SiO2 glass, one NH3 molecule, transition-state structure in the ring of 9 Si and 9 O forming one cell's limiting constriction, whose centre lies 1.99 Å from the nearest atom of the undistorted network, shortest contact 2.14 Å from guest H to host O by r2SCAN+rVV10 (remark: a learned potential made the glass; a lower path may be missing) → harmonic vibrational frequency of the guest's 7th highest mode with the glass atoms frozen 650 1/cm, harmonic vibrational frequency of the guest's 8th highest mode with the glass atoms frozen 590 1/cm, harmonic vibrational frequency of the guest's 9th highest mode with the glass atoms frozen 350 1/cm, harmonic vibrational frequency of the guest's 10th highest mode with the glass atoms frozen 250 1/cm, harmonic vibrational frequency of the guest's 11th highest mode with the glass atoms frozen 170 1/cm
gas-phase ion-pair formation e⁻ + Co(EtCp) → Co⁺ + EtCp⁻ + e⁻ by CCSD(T)//ωB97X-D3(BJ) (remark: not checked against measurements) → thermodynamic threshold energy at 0 K 9.04 eV